Computed values

Crystal & Case & Functional & Remark & Result \\
\hline
amorphous In2O3 & In atom (bonded to 6 O at 2.13 to 2.29 Å), defect-free, quenched sample 7 & HSE06 on r²SCAN geometries & such values missed their lab check, which had only other elements; a learned potential made the glass & quadrupole coupling C_Q of ¹¹⁵In 175 MHz \\
amorphous In-Ga oxide (In:Ga = 2:1) & In atom (bonded to 7 O at 2.10 to 2.43 Å), defect-free, quenched sample 4 & DFT (r2SCAN) & such values missed their lab check, which had only other elements; a learned potential made the glass; the sign means little, as η is near 1 & quadrupole coupling C_Q of ¹¹⁵In -223 MHz; field-gradient asymmetry η 0.98 \\
amorphous indium zinc oxide with an atomic In:Zn ratio of 2:1 & In atom (bonded to 5 O at 2.06 to 2.15 Å), defect-free, quenched sample 7 & HSE06 on r²SCAN geometries & such values missed their lab check, which had only other elements; a learned potential made the glass & quadrupole coupling C_Q of ¹¹⁵In 221 MHz \\